DFT results

Calculations on Co2MnSn in Fm-3m with DFT-r2SCAN yield a mass density of 9.19 g/cm3, an energy above the lowest-energy combination of other phases of -19 meV/atom, a cohesive energy of 4.12 eV per atom and a DOS at the Fermi level of 0.38 per eV per atom.
With DFT-r2SCAN, we obtain for BiTiNbO₆ in Pna2₁ a mass density of 6.68 g/cm3, an energy above the lowest-energy combination of other phases of 12 meV/atom and a cohesive energy of 6.02 eV per atom.
Calculations on Sc₁₀Se₁₉ in P4₂/n with r²SCAN+rVV10 yield a mass density of 5.47 g/cm3, an energy above the lowest-energy combination of other phases of 128 meV/atom and a cohesive energy of 4.80 eV per atom.
Calculations on Zr₈C₃N₄ in C2/m with DFT-r2SCAN yield a mass density of 6.82 g/cm3, an energy above the lowest-energy combination of other phases of 24 meV/atom, a cohesive energy of 7.33 eV per atom and a DOS at the Fermi level of 0.18 per eV per atom.